At the PET-OMat-S (machine-learned potential) level, In2B2N2SbAs (Cm) shows a bulk modulus of 93 GPa.

According to HISS, ordered TiRh2Si0.5Ge0.5 (Cmmm, #65) has a volume of 13.5 Å³/atom.

According to MS-B86bl, SrIrRh (Imma) has a density of states within about 0.2 eV of the Fermi level of 1.014 states/eV per atom.

At the GGA-PBEsol level, InGa3P2Bi2 (Amm2) shows a lowest optical phonon at the zone centre (negative if imaginary) of 30.30 cm⁻¹.

According to GGA-PBEsol, SrCaNBr (R-3m, #166) (with the lattice vectors of SrCaNI) has a lowest optical phonon at the zone centre (negative if imaginary) of 35.78 cm⁻¹.

According to r²SCAN, Cs2GaCl5 (I4mm) has a lattice constant a of 7.555 Å, a lattice constant c of 9.736 Å, a density of 3.065 g/cm³, a mean distance to the nearest neighbour of 2.620 Å and a mean distance from Cs to its 10 nearest neighbours of 3.665 Å.

According to GGA-PBEsol, Pb2Fe2OS2F2 (I4/mmm) (at 4 GPa) (remark: without LO-TO splitting) has a top optical phonon of 570 cm-1.

At the PET-OMAD-S (machine-learned potential) level, Ti2InSb3 (P-4m2, #115) shows a lowest optical phonon at the zone centre (negative if imaginary) of 63.22 cm⁻¹.